Simulation summary

Au₂MgBa, (112̄0)-cut slab, about 14 Å thick, orientation given in the ordered crystal's axes, with silver in place of the outermost gold | DFT-r2SCAN | work function φ: 3.1 eV
Cu₅Pt₄(001) surface in I4/mmm, no. 139, 3.8 Å thick layer | DFT-HSE06 | work function φ: 5.1 eV
Sc₂MgBr₆ in C2/m, no. 12, 2D slab, 3-layer slab | optB88-vdW | work function φ: 4.1 eV
Sn₂Ca₆O(111) surface in Fm3̄m, no. 225, 16.9 Å thick layer | DFT-r2SCAN | work function φ: 3.3 eV
InTi₂N, (112̄0)-cut slab, about 9 Å thick, orientation given in the ordered crystal's axes, with gallium in place of the outermost indium | DFT-HSE06 | work function φ: 3.4 eV
Pt₅Cr, (010)-cut slab, ca. 12 Å thick, outermost platinum exchanged for gold | DFT-r2SCAN | work function φ: 4.9 eV
CaCl2-type platinic oxide(100) surface, 8.9 Å thick layer | mTASK | work function φ: 6.5 eV
VAu3 in P4/nmm, (100) surface, 9.3 Å film | DFT-HSE06 | work function φ: 4.7 eV
Mn₃NaO₆(010) surface in C2/m, no. 12, 12.6 Å thick layer | DFT-PBEsol | work function φ: 4.6 eV
Zn₂Rh₂Ba(100) surface in I4/mmm, no. 139, 9.0 Å thick layer | HISS | work function φ: 3.5 eV
Au6Ag2Zn3 in C2/m, (001) surface, 10.3 Å film | r²SCAN+D4+SOC | work function φ: 4.6 eV
MoWGe₄(110) surface in P4/mmm, no. 123, 11.7 Å thick layer | DFT-PBEsol | work function φ: 4.4 eV